Simulation summary

Crystal & Case & Functional & Remark & E − E$_{start}$ at s = 0.32 Å [meV per 5-atom cell] & E − E$_{start}$ at s = 0.63 Å [meV per 5-atom cell] & E − E$_{start}$ at s = 0.95 Å [meV per 5-atom cell] & E − E$_{start}$ at s = 1.27 Å [meV per 5-atom cell] & E − E$_{start}$ at s = 1.62 Å [meV per 5-atom cell] & E − E$_{start}$ at s = 1.98 Å [meV per 5-atom cell] \\
\hline
Ga$_{2}$SSe$_{2}$ monolayer, α-In$_{2}$Se$_{3}$ structure, selenium-gallium-sulfur-gallium-selenium from the bottom & polarization flipped uniformly, lattice held fixed, start state fourfold metal lower and sixfold metal upper, s = path length covering all atoms & r²SCAN+rVV10 & not checked against measurements & 3.8 & 11.2 & 18.2 & 21.0 & 20.9 & 20.9 \\